Computed values

the gas-phase bond fission of SnCl₃Br yielding SnCl₃ + Br was studied in PBE0-D3(BJ)//ωB97X-D3(BJ) (remark: not checked against measurements), where its BDE at 0 K equals 2.98 eV.

the isolated neutral Sc–Hf diatomic system (lowest-energy state found, with respect to the isolated atoms) was studied in scalar-relativistic LDA (remark: not checked against measurements; lacks spin-orbit coupling, which matters here), where its interaction energy ΔE_int at 1 Å equals 130.4 eV, its interaction energy ΔE_int at 1.1 Å equals 81.56 eV, its interaction energy ΔE_int at 1.2 Å equals 51.35 eV, its interaction energy ΔE_int at 1.3 Å equals 31.80 eV, its interaction energy ΔE_int at 1.4 Å equals 19.10 eV and its interaction energy ΔE_int at 1.5 Å equals 10.76 eV.

CHC(ads) → CH(ads) + C(ads) on W(110) was studied in RPBE//rev-vdW-DF2 (remark: not checked against measurements), where its ΔE of reaction with adsorbates at infinite separation equals -0.01 eV.

Au on Si's site in diamond cubic Si (Fd-3m) (charge +1, spin 1, about Cs symmetry, nucleus: Si with 4 Si at 2.35 to 2.36 Å, 5.94 Å from the atom with the most spin, mean of 2 alike) was studied in DD-PBE0 on HSE06 geometries (remark: the ground state is unsure), where its local spin population from Voronoi analysis equals 0.033 electrons.

a N₂ molecule at an interstitial site in amorphous InGaZnO with an In:Ga:Zn ratio of 1:2:1 (total charge 0, nitrogen present as molecular N₂, not bound to any metal atom) was studied in r²SCAN (remark: a learned potential made the glass), where its internuclear separation of the bonded N–N pair equals 1.095 Å, its harmonic wavenumber of the highest localised defect vibration (host immobilised) equals 2379 cm^-1 and its mean Bader atomic charge Q_B of the specified N atoms equals -0.04 e.

Within r2SCAN+rVV10, the antipolar Pbca phase of ZrO₂ with 6.25% cation-site Y and 3.12% anion-site F substitution (stress-free, Zr₃₀Y₂O₆₂F₂ SQS supercell, one configuration) (remark: not checked against measurements) is found to have a shortest pseudocubic lattice parameter of 5.049 Å, an intermediate-length cell edge in the pseudocubic setting of 5.108 Å and a longest pseudocubic lattice parameter of 5.275 Å.

The etch step (*N)2(*NH)Si(OH) + HF(g) + H2O(g) → (*N)2SiF(OH)···*NH2 + H2O(g) (HF adding across the Si-N back bond (to *NH), with H2O as the proton's relay) on NH₂/NH-terminated β-Si₃N₄(0001) (6.0 NH₂/nm², 6.0 NH/nm²) (supercell cross-section 1.50 nm²) was studied in HSE06-D3(BJ)//r2SCAN+rVV10 with a CCSD(T) cluster correction (remark: r2SCAN+rVV10 missed its lab check on barriers), where its barrier height ΔE‡ above the adsorbed pre-reaction complex equals 1.48 eV, its transition-state energy minus the sum of the isolated reactant energies equals 0.37 eV and its backward barrier from a reaction intermediate equals 0.80 eV.

Within r²SCAN, a defect pair of Ge on the Si site and a vacancy on the O sublattice in low quartz (O₂Si) (in the q = +2 charge state) is found to have a Bader charge of one Si atom 3.3 Å from the defect center of 3.26 e, a Bader charge of one O atom 3.5 Å from the defect center of -1.36 e, a Bader charge of one Si atom 3.8 Å from the defect center of 3.25 e, a Bader charge of one O atom 4.2 Å from the defect center of -1.67 e, a Bader charge of one Si atom 4.3 Å from the defect center of 3.25 e and a Bader charge of one O atom 4.8 Å from the defect center of -1.62 e.

Within r²SCAN, an O atom (bonded to 3 In and 1 Ga; to 3 In without the defect; 2.81 Å from the defect) at interstitial H (charge +1; as a hydroxyl; nearest metals In at 2.5 Å, In at 2.7 Å, In at 2.7 Å, Ga at 2.7 Å and Ga at 2.8 Å) in InGaZnO₄ with an amorphous structure (remark: such values missed their lab check; a learned potential made the glass) is found to have a C_Q(¹⁷O) of 3.04 MHz and a quadrupole asymmetry parameter η of 0.72.

A surface Al atom (bonded to 6 Ni and 4 Al, and to C of the adsorbate; level with the adsorbate-free surface's top heavy atom; one of 2 alike) beside reacted CF2 (split into CF (on Al and Ni) and F (on Al)) on clean NiAl(110) (at a coverage of 1.08/nm²) was studied in PBEsol ΔSCF on r2SCAN+rVV10 geometries (remark: its lab check passed, but had no case like this; other products may be lower), where its E_B(Al 2p3/2) − E_B(substrate Al 2p3/2) equals 0.08 eV.

Within r2SCAN+rVV10, an inhibitor layer of (dimethylamino)trimethylsilane (bound by SiMe3(NMe2) → SiMe3(NMe2)*) on F-terminated amorphous Al₂O₃ (7.2 F nm⁻²) (simulation cell cross-section 1.11 nm²) (remark: this method missed its lab check on layers' densities and losses; one more molecule would fit; one patch of a glass that a learned potential made; the slab has a lower form) is found to have a saturation packing density, limited by available sites or by a loss of over 0.5 eV in energy gain relative to the first molecule of 0.9 molecules per nm².

F interstitial at the 1/2⟨111⟩ edge dislocation in Mo (Im-3m, #229) (b = 1/2⟨111⟩, line direction ⟨112⟩, slip plane (110), defect spacing of 7.7 Å along the line) was studied in GGA-PBEsol, where its F nearest-neighbour distance at the dislocation core equals 2.13 Å, its Löwdin charge on F at the dislocation core equals -0.40 e, its core-centre distance of the minimum-energy site equals 1.9 Å and its excess Voronoi cell volume at its preferred segregation site in the solute-free core equals 6.5 %.

Within harmonic transition-state theory on optB88-vdW//rev-vdW-DF2, the reaction Ru(EtCp)2* + O* → Ru(cyclo[C(CHCH3)CHCHCHCH])(EtCp)* + OH* on Ru(10-11) (remark: the same calculation in rev-vdW-DF2 missed its lab check on barriers; a lower path, on which other bonds change too, may exist; the barrier may be too low, as DFT didn't follow the whole path) is found to have a log₁₀(k_1/s⁻¹), forward step, per site with θ = 1 for each adsorbed reactant, T = 200 °C of -2.4, a log₁₀(k_1/s⁻¹), forward step, per site with θ = 1 for each adsorbed reactant, T = 300 °C of 0.3, a log₁₀(k_1/s⁻¹), forward step, per site with θ = 1 for each adsorbed reactant, T = 400 °C of 2.3 and a base-10 logarithm of the per-site reverse rate constant in s⁻¹ at 300 °C and unit coverages of -18.8.

Within HSE, Sr on the Hf site in o-HfO₂ (Pca2₁, #29) (remark: a further charge may be stable) is found to have a most positive stable charge state of 2 e and a lower limit of the stable charge states of -2 e.

a Si vacancy near the interface of pseudomorphic Si0.75Ge0.25 on Si(001) (3.4 Å into the Si0.75Ge0.25 from interface 1, at a site bonded to 4 Si) was studied in HSE (remark: one site in one model; a nearby site is lower; a lower state of another sort isn't counted; this method missed its lab check), where its Hubbard U of the defect level, U_eff, with q = +1 as the middle charge state equals 0.05 eV, its Hubbard U of the defect level, U_eff, with q = 0 as the middle charge state equals 0.82 eV and its Hubbard U of the defect level, U_eff, with q = -1 as the middle charge state equals -0.47 eV.

Within r2SCAN-D4//ωB97X-D3(BJ), the gas-phase ion-pair formation e⁻ + ZnH(SiH3) → Zn(SiH3)⁺ + H⁻ + e⁻ (remark: not checked against measurements) is found to have a thermochemical reaction threshold ΔE(0 K) of 9.52 eV.

Within RPBE//rev-vdW-DF2, CNH on Al/Sc-terminated Al₃Sc(111) (remark: the same calculation in rev-vdW-DF2 missed its lab check) is found to have a ΔE_form with CH₄, NH₃ and H₂ gases as the energy reference of 2.79 eV.

Au on the Zr site in monoclinic O₂Zr (P2₁/c, #14) (lowest-energy structure taken separately for each charge) was studied in HSE (remark: not checked against measurements), where its trap level E_t − E_v (+/-) equals 1.39 eV, its shift per unit pressure of the (+1/-1) defect level measured from the valence band edge, E_T − E_V equals 12 meV/GPa and its pressure derivative of the (+1/-1) level depth below the conduction-band minimum equals -16 meV/GPa.

Within DD-PBE0 on HSE06 geometries, O on As's site next to a vacancy of Ga in zinc-blende GaAs (F-43m) (charge -1, spin 1/2, about Cs symmetry, nucleus: As with 3 Ga at 2.43 to 2.47 Å, with the most spin, mean of 2 alike) is found to have an arsenic-75 quadrupolar coupling constant C_Q of 42.6 MHz and a local spin population from Voronoi analysis of 0.230 electrons.

Within r2SCAN-D4//PBE0-D3(BJ), the gas-phase reaction SiCl3(NEtMe) → SiHCl3 + MeN=CHMe (remark: not checked against measurements) is found to have a single-step enthalpy barrier at 298 K of 264.1 kJ mol⁻¹.

the gas-phase reaction [IrCl(cod)]2 → 2 IrCl(cod) (cod: 1,5-cyclooctadiene) was studied in ωB97M(2)//PBE0-D3(BJ) (remark: not checked against measurements), where its 298 K dissociation enthalpy equals 266.7 kJ mol⁻¹.

Al_Ga-F complex near the a-Al₂O₃/a-InGaZnO₄ interface (0.4 Å deep in a-InGaZnO₄, measured from interface 1) was studied in HSE (remark: one site in one model; includes a wider rearrangement of the stack; this method missed its lab check), where its (+1/-1) charge transition level above the VBM of amorphous InGaZnO₄ equals 1.46 eV.

Within HSE06 (partly with r2SCAN force constants) + T-matrix and Boltzmann transport, a vacancy on the Ga sublattice of corundum-type Ga₂O₃ (q = -3, n_def = 1 × 10²⁰ cm⁻³, no scattering by free carriers) (remark: the same calculation in r2SCAN missed its lab check on dopants that give free carriers; the defect's scattering is probably a little low; the change in the bonds probably reaches beyond the atoms calculated; a lower structure may have been missed; this charge state may not be the stable one) is found to have a mean phonon relaxation rate due to defect scattering at 1.5 THz of 4.2 ns⁻¹, a mean phonon relaxation rate due to defect scattering at 2 THz of 13 ns⁻¹, a mean phonon relaxation rate due to defect scattering at 3 THz of 120 ns⁻¹, a mean phonon relaxation rate due to defect scattering at 4 THz of 130 ns⁻¹, a mean phonon relaxation rate due to defect scattering at 6 THz of 140 ns⁻¹ and a mean phonon relaxation rate due to defect scattering at 8 THz of 210 ns⁻¹.

scission of surface-bound Ti(NH)I₂ into surface-bound TiI₂ and NH on the N/Ti termination of TiN(100) was studied in harmonic transition-state theory on r2SCAN+rVV10//rev-vdW-DF2 (remark: the same calculation in rev-vdW-DF2 missed its lab check on barriers; the saddle has no imaginary mode on a rigid slab), where its log10(k_f/s⁻¹) at 200 °C equals -14.0, its log10(k_f/s⁻¹) at 300 °C equals -9.3, its log10(k_f/s⁻¹) at 400 °C equals -6.0 and its base-10 logarithm of the per-site reverse rate constant in s⁻¹ at 300 °C and unit coverages equals 8.4.